## polar o-phase (Pca21) Hf0.5Zr0.5O2 (001) film with 6 layers of metal ions and vacuum on both sides, P ∥ c, Hf/Zr layer-ordered, 1×2 supercell, passivated by 2 OH⁻ on the +P face and 2 H⁺ on the −P face, 1 Be_Hf + 1 V_O per 53 Å², dopants in the central layers
PBEsol on r2SCAN+rVV10 geometries results
remark: not checked against measurements; the doped film is only metastable; includes a rearrangement of a face
solution energy (taking up wurtzite BeO and giving off monoclinic HfO2): 1.830 eV per Be

## a free-standing (100) film of 7 cation layers cut from rock salt (Fm-3m) MgO, 3×3 cell, bare, doped with 1 Be for Mg per 79 Å² cell, dopants in the second cation layer
LDA on r2SCAN+rVV10 geometries results
remark: not checked against measurements
solution energy (taking up wurtzite BeO and giving off rock-salt MgO): 1.641 eV per Be
change on doping in the vacuum-level step (face near the dopants minus far face): -0.29 eV